We ran HSE06+D3(BJ) on AuF₅In (#85) (remark: doubtful: a missing or small moment may come from starting with too little spin, or none) and found that its calculated bandgap energy is 0.00 eV. When S₃SeTi₂ (#6) is calculated with HSE06+D3(BJ) (remark: doubtful: it includes the strain energy of another functional's geometry), the E_f is -1.48 eV/atom. When IrO₄Ru (#65) is calculated with optB88-vdW, the V/N is 10.8 Å³ per atom. When Sc3GaO6 (R3) is calculated with evGW0@r²SCAN, the calculated Eg^dir is 7.230 eV and the optical transition energy (median) is 10.96 eV. When C₁₆H₁₁N₃ (#2) (at 1 GPa) is calculated with PBE0, the calculated bandgap energy is 3.15 eV. We ran DFT (PBEsol) on AlMnSi (#129) and found that its mean density of states in a window of roughly ±0.2 eV centred on EF is 0.532 states/eV per atom, its spin polarisation in the vicinity of the Fermi level is -56.57 %, its Voigt–Reuss–Hill shear modulus is 70.50 GPa, its VRH Young's modulus is 183.1 GPa, its stiffness matrix element C11 is 221.0 GPa and its stiffness matrix element C12 is 123.5 GPa. When Co₃In₃Ni₂ (#189) (lattice fixed to that of Pd₂Co₃In₃) is calculated with r2SCAN meta-GGA, the average nearest-neighbor distance is 2.599 angstrom and the average distance from the Ni site to its 9 nearest neighbors is 2.692 angstrom. We ran WC on Co2GaGe (Fm-3m) (+2.25% uniaxial strain along [111]) and found that its orbital magnetic moment of the most magnetic element is 0.026 μ_B. We ran HSE06 hybrid DFT on Ga₂Ir₂ScSr (#164) and found that its V/N is 20.4 Å³ per atom. We ran r2SCAN meta-GGA on stannite Cu₂GeHgS₄ (+2% biaxial (100) strain at constant perpendicular cell length) and found that its strain-induced change in total energy is 7.715 meV/atom and its direction-averaged in-plane stress σip (positive for tension) is 2.967 GPa. We ran WC on Ni₂RuSi₂ (#139) and found that its mean density of states in a window of roughly ±0.2 eV centred on EF is 0.445 states/eV per atom. We ran TASK on Ge₂SbScTe₅ (#156) (at 2 GPa) and found that its calculated Eg^dir is 0.227 eV. When AlGa₂N₄Sc (#6) (at 4 GPa) is calculated with DFT (PBEsol), the calculated Eg^dir is 2.908 eV. When Hg₃S₇SeZn₅ (#156) is calculated with DFT (PBEsol), the lowest ω_opt(Γ) (< 0 if imaginary) is 18.15 cm-1. We ran r²SCAN+rVV10 on CCoLa₂Li (#123) and found that its E_f is -0.12 eV/atom. When gamma-MnS (P63mc) is calculated with PBEsol+SOC (remark: not the ground state), the mean density of states in a window of roughly ±0.2 eV centred on EF is 0.478 states/eV per atom, the largest local spin magnetic moment μ_spin is 4.279 μ_B and the max. abs. orbital moment on a single atom is 0.004 μ_B. When it is measured, the ordered moment is 5 μB (wurtzite, for Mn).